ZnCd2SeTe2 in #44, (010) surface, 8.8 Å film; PBE0@PBE; calculated smallest direct gap 2.577 eV
wurtzite BeTe, (11-20) surface, 8.0 Å film; PBE; calculated smallest direct gap 2.438 eV [experimental value: bulk BeTe (F-43m): smallest direct gap 4.1 eV (298 K)]
α-GeTe in R3m, (11-20) surface, 6.3 Å film; HSE06; calculated smallest direct gap 1.123 eV
Sr2OS in #166, (11-20) surface, 3.9 Å film; PBEsol; calculated smallest direct gap 2.425 eV